First-principles data

## a free-standing (110) film of 8 cation layers cut from polar orthorhombic (Pca21) ZrO2, polar axis c, at -3% biaxial strain, bare
r²SCAN+rVV10 results
remark: not checked against measurements; it may have no barrier to the lower form; only metastable
mean bond length in cation layer 7 (counted from the face with the higher vacuum level): 2.115 Å
mean bond length in cation layer 8 (counted from the face with the higher vacuum level): 2.062 Å

## a free-standing (101) film of 8 cation layers cut from polar orthorhombic (Pca21) HfO2, polar axis c, with 2 H2O taken up on each face and 1 × (H⁺ taken off on the positive face and H⁺ added on the negative face) per 36 Å² cell
r²SCAN+rVV10 results
remark: not checked against measurements
mean bond length in cation layer 7 (counted from the polarization's positive face): 2.133 Å
mean bond length in cation layer 8 (counted from the polarization's positive face): 2.113 Å

## free-standing (110) slab of tetragonal (P42/nmc) Hf₀.₅Zr₀.₅O₂ with 12 cation layers, indexed on a 3.6 × 3.6 × 5.2 Å cell, Hf and Zr in alternate planes, bare
r²SCAN+rVV10 results
remark: not checked against measurements; it may have no barrier to the lower form; only metastable
mean bond length in cation layer 7 (counted from the face with the higher vacuum level): 2.147 Å
mean bond length in cation layer 8 (counted from the face with the higher vacuum level): 2.158 Å
mean bond length in cation layer 9 (counted from the face with the higher vacuum level): 2.146 Å
mean bond length in cation layer 10 (counted from the face with the higher vacuum level): 2.135 Å
mean bond length in cation layer 11 (counted from the face with the higher vacuum level): 2.119 Å
mean bond length in cation layer 12 (counted from the face with the higher vacuum level): 2.056 Å